Compound	Space group	Theory	Remark	Highest zone-center phonon [cm-1]
CuHg2AlS4	No. 121	PET-OMat-S+D3(BJ) (machine-learned potential)	without LO-TO splitting	419